Calculated properties

Compound & System & Theory & Remark & Result \\
\hline
4H-SiC & substitutional beryllium impurity at the carbon site, charge-state-specific ground-state geometry & DD-r²SCAN & the same atoms are lower as another defect; the spin is unsure; not checked against measurements & lowest eigenvalue of the elastic dipole tensor in charge state 0 (positive for lattice expansion) 9.6 eV; P$_{2}$ (q = 0), elastic dipole tensor eigenvalue with P$_{1}$ ≤ P$_{2}$ ≤ P$_{3}$ (positive for expansion) 9.6 eV; largest principal value of the elastic dipole tensor in charge state 0 (positive for lattice expansion) 21.4 eV \\
monoclinic HfO$_{2}$ & substitutional silicon impurity at the hafnium site complexed with the oxygen self-interstitial, charge-state-specific ground-state geometry & DFT-r2SCAN & not checked against measurements & lowest principal value of the defect elastic dipole, q = -2, Fermi energy at the valence-band maximum (expansion positive) -14.0 eV; middle eigenvalue of the elastic dipole tensor, charge state -2, E$_{F}$ at the valence band maximum (positive for lattice expansion) -3.1 eV; largest eigenvalue of the defect force-dipole tensor at charge -2, with the Fermi level at the valence band edge (positive when the defect expands the lattice) 11.2 eV \\